## CaSc2O4 in Cmcm, orthorhombic
GGA-PBEsol results
E_f: -3.47 eV per atom

## Zr2Co2FeNi in C2/m
GGA-PBEsol results
E_f: -0.37 eV per atom

## ScZrRuPt in F-43m
PET-OMat-S (machine-learned potential) results
E_f: -0.84 eV per atom

## In4P2NSb in P3m1
r²SCAN results
E_f: -0.06 eV per atom

## Ba3Y2S6 in I4/mmm, tetragonal
PET-OMat-S (machine-learned potential) results
E_f: -2.05 eV per atom

## InAlS3 in Cmc21
BEEF-vdW results
E_f: -0.89 eV per atom

## SnPb2GeSe8 in P2/m, monoclinic
MS0 results
remark: doubtful: it includes the strain energy of another functional's geometry
E_f: -0.11 eV per atom

## NbMo2RuN4 in P3m1, trigonal
HSE results
remark: doubtful: it includes the strain energy of another functional's geometry
E_f: -0.36 eV per atom

## MoCoAl5 in P4/mmm, tetragonal
r²SCAN results
E_f: -0.27 eV per atom

## CsH2PO3S in Cm, monoclinic
HSE results
E_f: -1.62 eV per atom

## BaSrZn2Si2 in P-3m1
SG4 results
E_f: -0.41 eV per atom

## AgCuPbSiTe4 in I-4, tetragonal
r²SCAN results
E_f: -0.15 eV per atom